First-principles data

crystal & space group & case & theory & remark & density of states N(E) averaged over approximately EF ± 0.2 eV [states/eV per atom] \\
\hline
(100)-oriented Ni₄YSb₂ surface & P4₂/mnm, No. 136 & thickness t = 11.1 Å & r2SCAN & doubtful: the cells may differ in a second way, such as a distortion that only some of them made, so their differences needn't come from the stated change & 0.851 \\
(100)-oriented ZnAg₂Ca₃ surface & Cmmm, No. 65 & thickness t = 10.2 Å & rev-vdW-DF2 & doubtful & 0.818 \\